Simulation summary

Ti3Co2Ga3 (space group No. 189) by PET-OMat-S (machine-learned potential) -> minimum optical phonon frequency ω_min at the Γ point (imaginary modes negative) 128.0 cm^-1
CeNi2Si2 (space group No. 139), neutral cerium vacancy defect (Vac_Ce), pure-element reservoirs, 25-atom supercell by HSE06 (remark: doubtful: it includes the strain energy of another functional's geometry) -> ΔE_f 5.67 eV
MgCd2STe2(010) (space group No. 44), d_slab = 13.2 Å by HSE06 -> computed bandgap energy 2.27 eV
Fe4Co6NiPd5 (space group No. 2) by EAM (force field) -> Voigt–Reuss–Hill shear modulus 46.42 GPa, aggregate Young's modulus Y (VRH) 127.7 GPa, maximum zone-centre vibrational frequency of the computational cell 286.9 cm^-1, Poisson's ratio (Hill) 0.376, longitudinal wave speed c_L in a polycrystal 4.902 km/s, transverse acoustic velocity v_T in polycrystalline form 2.188 km/s
Sc3AgIn2 (space group No. 123) by PBEsol -> volume 20.9 A^3/atom
Ba2Ir3O8 (space group C2/m), (110) surface, 11.1 Å film by PBEsol -> N(E) within ~0.2 eV of E_F 0.521 states/eV per atom
Zr6Ga2Al(10-10) (space group No. 189), d_slab = 6.5 Å by r²SCAN+SOC -> N(E) within ~0.2 eV of E_F 1.750 states/eV per atom
Mg2NiO4 (space group No. 74), platinum substituting for nickel (Pt_Ni), on 1 of 4 sublattice sites by GW (G0W0 from HSE06) -> computed largest gap near E_F 2.780 eV, computed occupied-unoccupied gap 2.780 eV
wurtsalt ZnZrN2, phosphorus substituting for nitrogen (P_N) (6-fold site), on 1 of 18 sublattice sites by HSE06 -> length of lattice vector a 3.304 Å, c-axis lattice parameter 5.322 Å, average bond length at the dopant site (6 nearest neighbors) 2.471 Å, ΔV/V (per-atom volumes) 2.706 %
NbTe2 (space group P63/mmc), sheet, 1 layer by HSE06+D3(BJ) -> computed bandgap energy 0.00 eV [experiment: bulk NbTe2 (C2/m): band gap = 0 eV (a metal, no gap)]
Zn7S5Te2 (space group No. 1), antimony substituting for sulfur (Sb_S) (site 3 of 5), on 1 of 10 sublattice sites by mBEEF (remark: doubtful: it includes the strain energy of another functional's geometry) -> ΔE_sub 2.89 eV
ordered Ge0.2Si0.8 (space group No. 119), neutral silicon vacancy defect (Vac_Si) (site 2 of 5), silicon-rich, 50 atoms/cell by LDA (remark: doubtful: it includes the strain energy of another functional's geometry) -> ΔE_f 3.94 eV